C15b MgCu4Sn, r2SCAN lattice parameters and atomic positions; r2SCAN + Boltzmann transport with a constant mean free path (remark: this method missed its lab check; the mean Hall coefficient's sign depends on the scattering that is assumed; the bands' parts of the mean Hall coefficient nearly cancel, so unequal scattering could change even its sign); weak-field ordinary Hall coefficient at 295 K 3.72 ×10⁻¹⁰ m³/C
ScPdSn (#190), r2SCAN lattice parameters and atomic positions; r2SCAN + Boltzmann transport with a constant mean free path (remark: this method missed its lab check; a component's sign depends on the scattering that is assumed; the bands' parts of the mean Hall coefficient nearly cancel, so unequal scattering could change even its sign; so anisotropic that a polycrystal's value can lie far from the mean); ordinary RH (B ∥ a, B → 0, 295 K) 3.35 ×10⁻¹⁰ m³/C; low-field ordinary Hall coeff. (295 K, B ∥ c, n-type negative) -0.515 ×10⁻¹⁰ m³/C; direction-averaged ordinary low-field Hall coefficient RH at 295 K (negative for electrons) 2.06 ×10⁻¹⁰ m³/C
BaCd (Pm-3m), r2SCAN structure; PBEsol + Boltzmann transport with a constant relaxation time (remark: the same calculation in r2SCAN missed its lab check on Hall coefficients for a constant mean free path); weak-field ordinary Hall coefficient at 295 K 0.635 ×10⁻¹⁰ m³/C
TaPd2 (#71), lattice constants ordered as a < b < c; r2SCAN + Boltzmann transport with electron-phonon scattering (remark: this method missed its lab check on Hall coefficients for a constant mean free path; so anisotropic that a polycrystal's value can lie far from the mean); ordinary RH (B ∥ a, B → 0, 295 K) 1.84 ×10⁻¹⁰ m³/C; initial slope dρ_H/dB of the ordinary Hall resistivity for B ∥ b at 295 K (negative if electron-like) 0.427 ×10⁻¹⁰ m³/C; low-field ordinary Hall coeff. (295 K, B ∥ c, n-type negative) 1.50 ×10⁻¹⁰ m³/C; direction-averaged ordinary low-field Hall coefficient RH at 295 K (negative for electrons) 1.26 ×10⁻¹⁰ m³/C; lattice-scattering-limited Hall mobility at 295 K based on averages over directions 8.0 cm²/(V s)
MgPt5As (#123), r2SCAN lattice parameters and atomic positions; r2SCAN + Boltzmann transport with a constant relaxation time (remark: this method missed its lab check on Hall coefficients for a constant mean free path); ordinary RH (B ∥ a, B → 0, 295 K) 4.15 ×10⁻¹⁰ m³/C; low-field ordinary Hall coeff. (295 K, B ∥ c, n-type negative) 1.77 ×10⁻¹⁰ m³/C; direction-averaged ordinary low-field Hall coefficient RH at 295 K (negative for electrons) 3.36 ×10⁻¹⁰ m³/C
Lu2Cu2In (#127), r2SCAN lattice parameters and atomic positions; HSE06 + Boltzmann transport with a constant mean free path (remark: the same calculation in r2SCAN missed its lab check; so anisotropic that a polycrystal's value can lie far from the mean); ordinary RH (B ∥ a, B → 0, 295 K) 1.81 ×10⁻¹⁰ m³/C; low-field ordinary Hall coeff. (295 K, B ∥ c, n-type negative) 0.439 ×10⁻¹⁰ m³/C; direction-averaged ordinary low-field Hall coefficient RH at 295 K (negative for electrons) 1.35 ×10⁻¹⁰ m³/C
CrB-type ZrSi, cell edges c, a, b in order of increasing length; r2SCAN + Boltzmann transport with electron-phonon scattering (remark: this method missed its lab check on Hall coefficients for a constant mean free path); ordinary RH (B ∥ a, B → 0, 295 K) -10.4 ×10⁻¹⁰ m³/C; initial slope dρ_H/dB of the ordinary Hall resistivity for B ∥ b at 295 K (negative if electron-like) 2.18 ×10⁻¹⁰ m³/C; low-field ordinary Hall coeff. (295 K, B ∥ c, n-type negative) -18.6 ×10⁻¹⁰ m³/C; direction-averaged ordinary low-field Hall coefficient RH at 295 K (negative for electrons) -8.93 ×10⁻¹⁰ m³/C; lattice-scattering-limited Hall mobility at 295 K based on averages over directions 69 cm²/(V s)
A15 Zr3Hg, r2SCAN lattice parameters and atomic positions; PBEsol + Boltzmann transport with a constant relaxation time (remark: the same calculation in r2SCAN missed its lab check on Hall coefficients for a constant mean free path); weak-field ordinary Hall coefficient at 295 K 2.03 ×10⁻¹⁰ m³/C
Sc4Ir7Si6 (#229), r2SCAN lattice parameters and atomic positions; HSE06 + Boltzmann transport with a constant mean free path (remark: the same calculation in r2SCAN missed its lab check; the mean Hall coefficient's sign depends on the scattering that is assumed); weak-field ordinary Hall coefficient at 295 K -0.902 ×10⁻¹⁰ m³/C
BaAg2As2 (#139), r2SCAN lattice parameters and atomic positions; r2SCAN + spin-orbit coupling + Boltzmann transport with a constant mean free path (remark: the same calculation in r2SCAN missed its lab check; the mean Hall coefficient's sign depends on the scattering that is assumed); ordinary RH (B ∥ a, B → 0, 295 K) -8.70 ×10⁻¹⁰ m³/C; low-field ordinary Hall coeff. (295 K, B ∥ c, n-type negative) -4.54 ×10⁻¹⁰ m³/C; direction-averaged ordinary low-field Hall coefficient RH at 295 K (negative for electrons) -7.32 ×10⁻¹⁰ m³/C
Pt5CdAs (#123), r2SCAN lattice parameters and atomic positions; LAK + Boltzmann transport with a constant relaxation time (remark: the same calculation in r2SCAN missed its lab check on Hall coefficients for a constant mean free path); ordinary RH (B ∥ a, B → 0, 295 K) 2.79 ×10⁻¹⁰ m³/C; low-field ordinary Hall coeff. (295 K, B ∥ c, n-type negative) 1.41 ×10⁻¹⁰ m³/C; direction-averaged ordinary low-field Hall coefficient RH at 295 K (negative for electrons) 2.33 ×10⁻¹⁰ m³/C
CaBe2Ge2 (#129), r2SCAN lattice parameters and atomic positions; r2SCAN + spin-orbit coupling + Boltzmann transport with a constant relaxation time (remark: the same calculation in r2SCAN missed its lab check on Hall coefficients for a constant mean free path; so anisotropic that a polycrystal's value can lie far from the mean); ordinary RH (B ∥ a, B → 0, 295 K) 4.38 ×10⁻¹⁰ m³/C; low-field ordinary Hall coeff. (295 K, B ∥ c, n-type negative) 1.14 ×10⁻¹⁰ m³/C; direction-averaged ordinary low-field Hall coefficient RH at 295 K (negative for electrons) 3.30 ×10⁻¹⁰ m³/C
AgAuTe4 (#13), structure optimized with r2SCAN, axes chosen so that c > a > b; r2SCAN + Boltzmann transport with a constant relaxation time (remark: this method missed its lab check on Hall coefficients for a constant mean free path; without dispersion, so weakly bound layers or chains may lie too far apart; its Fermi surface is small, so slight doping could change this greatly; it has a gap, or nearly one, in some functional, so may be no metal; so anisotropic that a polycrystal's value can lie far from the mean); direction-averaged ordinary low-field Hall coefficient RH at 295 K (negative for electrons) 59.9 ×10⁻¹⁰ m³/C
CaPb (#123), r2SCAN lattice parameters and atomic positions; HSE06 + Boltzmann transport with a constant mean free path (remark: the same calculation in r2SCAN missed its lab check; the lattice has imaginary phonons at 295 K in one or more functionals; the mean Hall coefficient's sign depends on the scattering that is assumed; so anisotropic that a polycrystal's value can lie far from the mean); ordinary RH (B ∥ a, B → 0, 295 K) 2.74 ×10⁻¹⁰ m³/C; low-field ordinary Hall coeff. (295 K, B ∥ c, n-type negative) -0.858 ×10⁻¹⁰ m³/C; direction-averaged ordinary low-field Hall coefficient RH at 295 K (negative for electrons) 1.54 ×10⁻¹⁰ m³/C
Ti3SiC2 (#194), r2SCAN lattice parameters and atomic positions; PBEsol + Boltzmann transport with a constant mean free path (remark: the same calculation in r2SCAN missed its lab check); ordinary RH (B ∥ a, B → 0, 295 K) -3.37 ×10⁻¹⁰ m³/C; low-field ordinary Hall coeff. (295 K, B ∥ c, n-type negative) 2.42 ×10⁻¹⁰ m³/C; direction-averaged ordinary low-field Hall coefficient RH at 295 K (negative for electrons) -1.44 ×10⁻¹⁰ m³/C
A15 Mo3Os (Pm-3n), r2SCAN structure; PBEsol + Boltzmann transport with a constant mean free path (remark: the same calculation in r2SCAN missed its lab check; the mean Hall coefficient's sign depends on the scattering that is assumed); weak-field ordinary Hall coefficient at 295 K -0.440 ×10⁻¹⁰ m³/C
Li2Pd3B (#212), r2SCAN lattice parameters and atomic positions; PBEsol + Boltzmann transport with a constant mean free path (remark: the same calculation in r2SCAN missed its lab check); weak-field ordinary Hall coefficient at 295 K -5.47 ×10⁻¹⁰ m³/C
Mg2Ir5SiB2 (#127), r2SCAN lattice parameters and atomic positions; LAK + Boltzmann transport with a constant relaxation time (remark: the same calculation in r2SCAN missed its lab check on Hall coefficients for a constant mean free path; the mean Hall coefficient's sign depends on the scattering that is assumed; so anisotropic that a polycrystal's value can lie far from the mean); ordinary RH (B ∥ a, B → 0, 295 K) 3.18 ×10⁻¹⁰ m³/C; low-field ordinary Hall coeff. (295 K, B ∥ c, n-type negative) 3.67 ×10⁻¹⁰ m³/C; direction-averaged ordinary low-field Hall coefficient RH at 295 K (negative for electrons) 3.34 ×10⁻¹⁰ m³/C
Mg5Hg3 (#193), r2SCAN lattice parameters and atomic positions; r2SCAN + spin-orbit coupling + Boltzmann transport with a constant relaxation time (remark: the same calculation in r2SCAN missed its lab check on Hall coefficients for a constant mean free path); ordinary RH (B ∥ a, B → 0, 295 K) 5.74 ×10⁻¹⁰ m³/C; low-field ordinary Hall coeff. (295 K, B ∥ c, n-type negative) 6.92 ×10⁻¹⁰ m³/C; direction-averaged ordinary low-field Hall coefficient RH at 295 K (negative for electrons) 6.14 ×10⁻¹⁰ m³/C
Y2Ir3Ge5 (Ibam), r2SCAN structure, axes c < a < b; PBEsol + Boltzmann transport with a constant relaxation time (remark: the same calculation in r2SCAN missed its lab check on Hall coefficients for a constant mean free path); ordinary RH (B ∥ a, B → 0, 295 K) 5.55 ×10⁻¹⁰ m³/C; initial slope dρ_H/dB of the ordinary Hall resistivity for B ∥ b at 295 K (negative if electron-like) -0.328 ×10⁻¹⁰ m³/C; low-field ordinary Hall coeff. (295 K, B ∥ c, n-type negative) 13.9 ×10⁻¹⁰ m³/C; direction-averaged ordinary low-field Hall coefficient RH at 295 K (negative for electrons) 6.38 ×10⁻¹⁰ m³/C
Lu3Pd4 (#148), r2SCAN lattice parameters and atomic positions; r2SCAN + spin-orbit coupling + Boltzmann transport with a constant mean free path (remark: the same calculation in r2SCAN missed its lab check; the mean Hall coefficient's sign depends on the scattering that is assumed); ordinary RH (B ∥ a, B → 0, 295 K) 2.40 ×10⁻¹⁰ m³/C; low-field ordinary Hall coeff. (295 K, B ∥ c, n-type negative) 0.630 ×10⁻¹⁰ m³/C; direction-averaged ordinary low-field Hall coefficient RH at 295 K (negative for electrons) 1.81 ×10⁻¹⁰ m³/C
Y5Ge4 (Cmce), r2SCAN structure, axes b < c < a; r2SCAN + Boltzmann transport with a constant mean free path (remark: this method missed its lab check; so anisotropic that a polycrystal's value can lie far from the mean); ordinary RH (B ∥ a, B → 0, 295 K) 13.3 ×10⁻¹⁰ m³/C; initial slope dρ_H/dB of the ordinary Hall resistivity for B ∥ b at 295 K (negative if electron-like) 7.93 ×10⁻¹⁰ m³/C; low-field ordinary Hall coeff. (295 K, B ∥ c, n-type negative) 3.54 ×10⁻¹⁰ m³/C; direction-averaged ordinary low-field Hall coefficient RH at 295 K (negative for electrons) 8.27 ×10⁻¹⁰ m³/C
LaZn2Al2 (#139), r2SCAN lattice parameters and atomic positions; r2SCAN + spin-orbit coupling + Boltzmann transport with a constant mean free path (remark: the same calculation in r2SCAN missed its lab check; a component's sign depends on the scattering that is assumed); ordinary RH (B ∥ a, B → 0, 295 K) 7.37 ×10⁻¹⁰ m³/C; low-field ordinary Hall coeff. (295 K, B ∥ c, n-type negative) 1.53 ×10⁻¹⁰ m³/C; direction-averaged ordinary low-field Hall coefficient RH at 295 K (negative for electrons) 5.43 ×10⁻¹⁰ m³/C
Cu2Sb (#129), r2SCAN lattice parameters and atomic positions; PBEsol + Boltzmann transport with a constant relaxation time (remark: the same calculation in r2SCAN missed its lab check on Hall coefficients for a constant mean free path); ordinary RH (B ∥ a, B → 0, 295 K) 1.17 ×10⁻¹⁰ m³/C; low-field ordinary Hall coeff. (295 K, B ∥ c, n-type negative) 1.42 ×10⁻¹⁰ m³/C; direction-averaged ordinary low-field Hall coefficient RH at 295 K (negative for electrons) 1.26 ×10⁻¹⁰ m³/C
Cd3In (#221), r2SCAN lattice parameters and atomic positions; HSE06 + Boltzmann transport with a constant relaxation time (remark: the same calculation in r2SCAN missed its lab check on Hall coefficients for a constant mean free path; the lattice has imaginary phonons at 295 K in one or more functionals); weak-field ordinary Hall coefficient at 295 K -0.662 ×10⁻¹⁰ m³/C
VCoB3 (Cmcm), r2SCAN structure, axes c < a < b; LAK + Boltzmann transport with a constant mean free path (remark: the same calculation in r2SCAN missed its lab check; the mean Hall coefficient's sign depends on the scattering that is assumed; so anisotropic that a polycrystal's value can lie far from the mean); ordinary RH (B ∥ a, B → 0, 295 K) -1.10 ×10⁻¹⁰ m³/C; initial slope dρ_H/dB of the ordinary Hall resistivity for B ∥ b at 295 K (negative if electron-like) -2.37 ×10⁻¹⁰ m³/C; low-field ordinary Hall coeff. (295 K, B ∥ c, n-type negative) 1.32 ×10⁻¹⁰ m³/C; direction-averaged ordinary low-field Hall coefficient RH at 295 K (negative for electrons) -0.714 ×10⁻¹⁰ m³/C
YCI (C2/m), r2SCAN structure, axes b < a < c; r2SCAN + Boltzmann transport with a constant mean free path (remark: this method missed its lab check; without dispersion, so weakly bound layers or chains may lie too far apart; so anisotropic that a polycrystal's value can lie far from the mean; numerically unsure, as it hardly conducts in one direction); direction-averaged ordinary low-field Hall coefficient RH at 295 K (negative for electrons) 20.0 ×10⁻¹⁰ m³/C
Li4Ba3Sn8 (#12), r2SCAN-relaxed structure, b < c < a; LAK + Boltzmann transport with a constant mean free path (remark: the same calculation in r2SCAN missed its lab check; a component's sign depends on the scattering that is assumed; so anisotropic that a polycrystal's value can lie far from the mean); direction-averaged ordinary low-field Hall coefficient RH at 295 K (negative for electrons) -39.2 ×10⁻¹⁰ m³/C
CaPb3 (Pm-3m), r2SCAN structure; HSE06 + Boltzmann transport with a constant relaxation time (remark: the same calculation in r2SCAN missed its lab check on Hall coefficients for a constant mean free path; the lattice has imaginary phonons at 295 K in one or more functionals); weak-field ordinary Hall coefficient at 295 K -7.66 ×10⁻¹⁰ m³/C
LiPt7 (#225), r2SCAN lattice parameters and atomic positions; r2SCAN + Boltzmann transport with a constant relaxation time (remark: this method missed its lab check on Hall coefficients for a constant mean free path; the mean Hall coefficient's sign depends on the scattering that is assumed); weak-field ordinary Hall coefficient at 295 K -0.449 ×10⁻¹⁰ m³/C
Ni3Te2 (#11), structure optimized with r2SCAN, axes chosen so that c > a > b; HSE06 + Boltzmann transport with a constant relaxation time (remark: the same calculation in r2SCAN missed its lab check on Hall coefficients for a constant mean free path; a component's sign depends on the scattering that is assumed); direction-averaged ordinary low-field Hall coefficient RH at 295 K (negative for electrons) 1.30 ×10⁻¹⁰ m³/C
Na2CdSn (#194), r2SCAN lattice parameters and atomic positions; HSE06 + Boltzmann transport with a constant relaxation time (remark: the same calculation in r2SCAN missed its lab check on Hall coefficients for a constant mean free path; its Fermi surface is small, so slight doping could change this greatly; so anisotropic that a polycrystal's value can lie far from the mean); ordinary RH (B ∥ a, B → 0, 295 K) -894 ×10⁻¹⁰ m³/C; low-field ordinary Hall coeff. (295 K, B ∥ c, n-type negative) 678 ×10⁻¹⁰ m³/C; direction-averaged ordinary low-field Hall coefficient RH at 295 K (negative for electrons) -370 ×10⁻¹⁰ m³/C